- Zr6GaC4 (space group Cmcm), (001) surface: the study of adsorption in BEEF-vdW (on RPBE's structures) standard deviation of the hydrogen adsorption energy over the BEEF-vdW ensemble 0.11 eV
- (10-14) NbTiC2 surface (space group R-3m): the study of adsorption in BEEF-vdW (on RPBE's structures) standard deviation of the hydrogen adsorption energy over the BEEF-vdW ensemble 0.10 eV, BEEF-vdW ensemble standard deviation of the OH adsorption energy 0.31 eV, standard deviation of E_ads(H) − E_ads(OH) over the BEEF-vdW ensemble 0.35 eV
- (121) Cu4Hf3Si4 surface (space group Immm), slab: large: the study of adsorption in BEEF-vdW (on RPBE's structures) standard deviation of the hydrogen adsorption energy over the BEEF-vdW ensemble 0.06 eV
- V3GeN (space group Cmcm), (130) surface: the study of adsorption in BEEF-vdW (on RPBE's structures) standard deviation of the hydrogen adsorption energy over the BEEF-vdW ensemble 0.07 eV
- (001) Pd3Sr4Ge surface (space group Pmm2): the study of adsorption in BEEF-vdW (on RPBE's structures) standard deviation of the hydrogen adsorption energy over the BEEF-vdW ensemble 0.07 eV, BEEF-vdW ensemble standard deviation of the CO adsorption energy 0.16 eV, standard deviation of E_ads(H) − E_ads(CO) over the BEEF-vdW ensemble 0.12 eV
- (10-10) Cu3Pt9B5 surface (space group P-62m), slab: large: the study of adsorption in BEEF-vdW (on RPBE's structures) standard deviation of the hydrogen adsorption energy over the BEEF-vdW ensemble 0.10 eV, standard deviation of the sulfur adsorption energy over the BEEF-vdW ensemble 0.23 eV, Bayesian error estimate (BEEF-vdW) for the difference in hydrogen and sulfur adsorption energies 0.17 eV
- (110) AlTiAu2 surface (space group Fm-3m): the study of adsorption in BEEF-vdW (on RPBE's structures) standard deviation of the hydrogen adsorption energy over the BEEF-vdW ensemble 0.11 eV, BEEF-vdW ensemble standard deviation of the CO adsorption energy 0.33 eV, standard deviation of E_ads(H) − E_ads(CO) over the BEEF-vdW ensemble 0.30 eV
- (110) MnU surface (space group Fd-3m): the study of adsorption in BEEF-vdW (on RPBE's structures) standard deviation of the hydrogen adsorption energy over the BEEF-vdW ensemble 0.09 eV, BEEF-vdW ensemble standard deviation of the CH3 adsorption energy 0.16 eV, standard deviation of E_ads(H) − E_ads(CH3) over the BEEF-vdW ensemble 0.09 eV
- La2Pd2Ga (space group P4/mbm), (001) surface, slab: large: the study of adsorption in BEEF-vdW (on RPBE's structures) standard deviation of the hydrogen adsorption energy over the BEEF-vdW ensemble 0.17 eV, BEEF-vdW ensemble standard deviation of the CO adsorption energy 0.36 eV, standard deviation of E_ads(H) − E_ads(CO) over the BEEF-vdW ensemble 0.26 eV
- Ti7MoN8 (space group Fm-3m), (100) surface: the study of adsorption in BEEF-vdW (on RPBE's structures) standard deviation of the hydrogen adsorption energy over the BEEF-vdW ensemble 0.18 eV
- (121) Fe4Si surface (space group I4/m): the study of adsorption in BEEF-vdW (on RPBE's structures) standard deviation of the hydrogen adsorption energy over the BEEF-vdW ensemble 0.07 eV, standard deviation of the nitrogen adsorption energy over the BEEF-vdW ensemble 0.27 eV, Bayesian error estimate (BEEF-vdW) for the difference in hydrogen and nitrogen adsorption energies 0.23 eV
- (121) AlCr4 surface (space group I4/m): the study of adsorption in BEEF-vdW (on RPBE's structures) standard deviation of the hydrogen adsorption energy over the BEEF-vdW ensemble 0.14 eV, standard deviation of the nitrogen adsorption energy over the BEEF-vdW ensemble 0.39 eV, Bayesian error estimate (BEEF-vdW) for the difference in hydrogen and nitrogen adsorption energies 0.27 eV
- (101) Rh3Ca2Ge5 surface (space group Ibam), slab: large: the study of adsorption in BEEF-vdW (on RPBE's structures) standard deviation of the hydrogen adsorption energy over the BEEF-vdW ensemble 0.08 eV, standard deviation of the sulfur adsorption energy over the BEEF-vdW ensemble 0.11 eV, Bayesian error estimate (BEEF-vdW) for the difference in hydrogen and sulfur adsorption energies 0.14 eV
- Ni2Ir (space group Cmcm), (131) surface: the study of adsorption in BEEF-vdW (on RPBE's structures) standard deviation of the hydrogen adsorption energy over the BEEF-vdW ensemble 0.08 eV, BEEF-vdW ensemble standard deviation of the CO adsorption energy 0.15 eV, standard deviation of E_ads(H) − E_ads(CO) over the BEEF-vdW ensemble 0.11 eV
- (131) Ti3ON surface (space group C2/m), slab: large: the study of adsorption in BEEF-vdW (on RPBE's structures) standard deviation of the hydrogen adsorption energy over the BEEF-vdW ensemble 0.13 eV
- (311) Be2Ir5Zr3 surface (space group P4/mbm), slab: large: the study of adsorption in BEEF-vdW (on RPBE's structures) standard deviation of the hydrogen adsorption energy over the BEEF-vdW ensemble 0.06 eV
- (010) BeZr3O surface (space group Cmcm): the study of adsorption in BEEF-vdW (on RPBE's structures) standard deviation of the hydrogen adsorption energy over the BEEF-vdW ensemble 0.08 eV
- (010) Pd3DyCa2 surface (space group Cmmm): the study of adsorption in BEEF-vdW (on RPBE's structures) standard deviation of the hydrogen adsorption energy over the BEEF-vdW ensemble 0.06 eV, standard deviation of the sulfur adsorption energy over the BEEF-vdW ensemble 0.16 eV, Bayesian error estimate (BEEF-vdW) for the difference in hydrogen and sulfur adsorption energies 0.15 eV
- (100) NiLa2P surface (space group P21/m), slab: large: the study of adsorption in BEEF-vdW (on RPBE's structures) standard deviation of the hydrogen adsorption energy over the BEEF-vdW ensemble 0.08 eV, standard deviation of the sulfur adsorption energy over the BEEF-vdW ensemble 0.19 eV, Bayesian error estimate (BEEF-vdW) for the difference in hydrogen and sulfur adsorption energies 0.18 eV
- (130) Pt2LuGe surface (space group Cmcm): the study of adsorption in BEEF-vdW (on RPBE's structures) standard deviation of the hydrogen adsorption energy over the BEEF-vdW ensemble 0.09 eV
- Ta3Ru5B2 (space group P4/mbm), (100) surface: the study of adsorption in BEEF-vdW (on RPBE's structures) standard deviation of the hydrogen adsorption energy over the BEEF-vdW ensemble 0.05 eV
- (110) Ir4Tm5Si10 surface (space group P4/mbm): the study of adsorption in BEEF-vdW (on RPBE's structures) standard deviation of the hydrogen adsorption energy over the BEEF-vdW ensemble 0.14 eV, BEEF-vdW ensemble standard deviation of the CO adsorption energy 0.17 eV, standard deviation of E_ads(H) − E_ads(CO) over the BEEF-vdW ensemble 0.17 eV
- Li2NiSi (space group P63/mmc), (0001) surface, slab: large: the study of adsorption in BEEF-vdW (on RPBE's structures) standard deviation of the hydrogen adsorption energy over the BEEF-vdW ensemble 0.11 eV, BEEF-vdW ensemble standard deviation of the CO adsorption energy 0.14 eV, standard deviation of E_ads(H) − E_ads(CO) over the BEEF-vdW ensemble 0.09 eV
- (10-12) Zr2HfC3 surface (space group P-3m1): the study of adsorption in BEEF-vdW (on RPBE's structures) standard deviation of the hydrogen adsorption energy over the BEEF-vdW ensemble 0.11 eV